First-principles data

CsLu(O2)2 (I41/a) / r2SCANh / calculated band-gap energy 4.7 eV
Li1 S2 V1 (R3m) / r2SCAN meta-GGA / total magnetic moment per atom 0.0 Bohr magnetons per atom